| Compound | Space group | Functional | Average electron effective mass [m₀] |
|---|---|---|---|
| titanium nickel silicide (TiNiSi) | F-43m | PBEsol | 0.84 |